| formula | symmetry | system | functional | remark | surface formation energy [J/m²] |
|---|---|---|---|---|---|
| HfTa2C2 | Immm | (010) surface, 4.3 Å film | vdW-DF3-opt1 | doubtful: it includes the strain energy of another functional's geometry | 2.69 |
| Co4 Fe1 Ni3 | R3m | (11-20) facet, film 6.1 angstroms in thickness | r2SCAN meta-GGA | - | 2.47 |
| Al6 Rh5 Ru1 | Immm | (001) facet, film 6.3 angstroms in thickness | HSE06 hybrid DFT | doubtful: it includes the strain energy of another functional's geometry | 2.29 |
| Cr1 Rh5 | P-62m | (10-10) facet, film 4.0 angstroms in thickness | r2SCAN+rVV10 | - | 2.89 |
| mercury sulfide | Pmn21 | (100) facet, film 9.6 angstroms in thickness | r2SCAN meta-GGA | - | 0.09 |
| Cu5 Ge1 Pt2 | Pbam | (100) facet, film 10.5 angstroms in thickness | HSEsol | doubtful: it includes the strain energy of another functional's geometry | 1.77 |
| Mg1 S3 Zn2 | I-4m2 | (100) facet, film 7.7 angstroms in thickness | DFT (PBEsol) | - | 0.54 |
| Y2NiGe6 | Amm2 | (010) surface, 4.0 Å film | PET-OMat-S (machine-learned potential) | - | 0.93 |
| Au1 Pd2 Rh1 Sc4 | R-3m | (10-10) facet, film 5.3 angstroms in thickness | HSE06 hybrid DFT | doubtful: it includes the strain energy of another functional's geometry | 1.41 |
| Al1 Ba2 P1 Si1 | P21/m | (010) facet, film 13.0 angstroms in thickness | HSE06 hybrid DFT | - | 0.73 |
| Mo2 Nb1 W4 | Fmm2 | (100) facet, film 7.9 angstroms in thickness | rev-vdW-DF2 | doubtful: it includes the strain energy of another functional's geometry | 3.88 |
| C2 Nb1 V2 | R-3m | (11-20) facet, film 6.0 angstroms in thickness | r2SCAN meta-GGA | - | 3.30 |
| In2 Ir1 La1 | Cmcm | (010) facet, film 10.2 angstroms in thickness | PET-OMat-S (machine-learned potential) | - | 0.70 |
| Cr1 Rb1 Se2 | R-3m | (11-20) facet, film 7.6 angstroms in thickness | r2SCAN+rVV10 | - | 0.61 |
| nickel stannate | R-3 | (10-11) facet, film 8.6 angstroms in thickness | DFT (PBEsol) | - | 1.38 |
| Ce1 Ir1 Sb1 | Pnma | (010) facet, film 9.1 angstroms in thickness | vdW-DF-cx | doubtful: it includes the strain energy of another functional's geometry | 1.39 |